Simulation summary

Calculations on the reaction O-H* + O-HfCl3* → (O)2HfCl2* + HCl (later ligand exchange; following O-H* + HfCl4 → O-HfCl3* + HCl; the grafted Hf is bonded to one O and one OH of the surface) on α-cristobalite SiO2(101) with 4.9 single silanols per nm² (1.63 nm² cell) with transition-state theory on HSE06-D3(BJ)//r2SCAN+rVV10 (remark: r2SCAN+rVV10 missed its lab check on barriers) yield a decadic logarithm of the kinetic constant for passing over the barrier, k in s⁻¹, at 100 °C of 5.2, a decadic logarithm of the kinetic constant for passing over the barrier, k in s⁻¹, at 200 °C of 6.9, a decadic logarithm of the kinetic constant for passing over the barrier, k in s⁻¹, at 300 °C of 7.9 and a decadic logarithm of the kinetic constant for passing over the barrier, k in s⁻¹, at 400 °C of 8.7. Calculations on the reaction BH3(g) → BH2* + H* (dissociative adsorption) at the two atoms of one dimer (bare Ge and bare Ge) on clean 2×1 surface of pseudomorphic Si0.5Ge0.5(001) with the Si in-plane lattice parameter (in-plane strain −2.0%) (2.36 nm² cell) with transition-state theory on HSE06-D3(BJ)//r2SCAN+rVV10 (remark: r2SCAN+rVV10 missed its lab check on barriers; one random arrangement of the alloy) yield a log10 of the rate constant in s⁻¹ from the adsorbed state at 400 °C of 12.2. With transition-state theory on HSE06-D3(BJ)//r2SCAN+rVV10 with a ωB97M-V cluster correction, we obtain for the reaction Cl* + H* → HCl(g) (recombinative desorption) at two bonded surface atoms (Ge-Cl and Ge-H) on Ge(110) with H termination away from the reaction site (1.36 nm² cell) (remark: r2SCAN+rVV10 missed its lab check on barriers; the products lie above the transition state) a decadic logarithm of the kinetic constant for passing over the barrier, k in s⁻¹, at 300 °C of -5.7, a decadic logarithm of the kinetic constant for passing over the barrier, k in s⁻¹, at 400 °C of -2.9 and a decadic logarithm of the kinetic constant for passing over the barrier, k in s⁻¹, at 500 °C of -0.8. Calculations on the etch step (*Si)3SiH + HF(g) + H2O(g) → (*Si)2SiHF + *SiH + H2O(g) (HF breaking the Si-Si back bond, with H2O as the proton's relay) on mono-H-terminated Si(111), one H per top-layer Si (1.15 nm² cell) with transition-state theory on ωB97M-V//r2SCAN+rVV10 with a CCSD(T) cluster correction (remark: r2SCAN+rVV10 missed its lab check on barriers) yield a log10 of the rate constant (s⁻¹) from the adsorbed state at 25 °C of -29.3, a log10 of the rate constant (s⁻¹) from the adsorbed state at 250 °C of -12.1 and a log10 of the rate constant (s⁻¹) from the adsorbed state at 600 °C of -3.0. Calculations on the reaction SiH2Cl* + H* → SiH2* + HCl(g) (elimination from an adsorbed fragment; the group's Cl leaves with the other site's H, and its Si atom bonds to that site) at two neighbouring top atoms (C-SiH2Cl and C-H) on (000-1) surface of 4H-SiC with H adsorbed on the remaining sites (0.98 nm² cell) with transition-state theory on HSE06-D3(BJ)//r2SCAN+rVV10 (remark: not checked against measurements) yield a barrier-crossing rate constant at 1100 °C expressed as log10(k/s⁻¹) of 2.7, a barrier-crossing rate constant at 1350 °C expressed as log10(k/s⁻¹) of 4.3 and a barrier-crossing rate constant at 1600 °C expressed as log10(k/s⁻¹) of 5.5. Calculations on the reaction BH2* → BH* + H* (decomposition of an adsorbed fragment; the group's H moves to a surface Ge atom that is two bonds from its site, and its B atom bonds to a surface Sn atom that is bonded to its site) at the two atoms of one dimer (Ge-BH2 and Sn-H) on otherwise unpassivated Ge(001)-(2×1) (2.56 nm² cell) with transition-state theory on r2SCAN+rVV10 (remark: this method missed its lab check on barriers; the surface rearranged as it relaxed) yield a decadic logarithm of the kinetic constant for passing over the barrier, k in s⁻¹, at 300 °C of -1.7, a decadic logarithm of the kinetic constant for passing over the barrier, k in s⁻¹, at 400 °C of 0.6 and a decadic logarithm of the kinetic constant for passing over the barrier, k in s⁻¹, at 500 °C of 2.2. Calculations on the reaction N-SiH2Cl* + N2H4 → N-SiH2(NHNH2)* + HCl (co-reactant's ligand exchange; following N-H* + SiH2Cl2 → N-SiH2Cl* + HCl; the grafted Si is bonded to one NH of the surface) on NH2/NH-terminated β-Si3N4(0001) (6.0 NH2 nm⁻², 6.0 NH nm⁻²) (1.50 nm² cell) with transition-state theory on ωB97M-V//r2SCAN+rVV10 (remark: r2SCAN+rVV10 missed its lab check on barriers; the products lie above the transition state) yield a log10 of the rate constant in s⁻¹ from the adsorbed state at 300 °C of 6.0 and a log10 of the rate constant in s⁻¹ from the adsorbed state at 400 °C of 6.7. With transition-state theory on HSE06-D3(BJ)//r2SCAN+rVV10, we obtain for the reaction O-H* + MoO2Cl2 → O-MoO2Cl* + HCl (first ligand exchange) on OH- and H-covered AlN(10-10), each outermost Al bearing one OH and each outermost N one H (0.93 nm² cell) (remark: r2SCAN+rVV10 missed its lab check on barriers; the products lie above the transition state) a log10 of the rate constant in s⁻¹ from the adsorbed state at 100 °C of 1.4, a log10 of the rate constant in s⁻¹ from the adsorbed state at 200 °C of 3.9, a log10 of the rate constant in s⁻¹ from the adsorbed state at 300 °C of 5.5 and a log10 of the rate constant in s⁻¹ from the adsorbed state at 400 °C of 6.6.